AlIrMoW in Pmmm by r²SCAN+SOC → calculated band gap 0.00 eV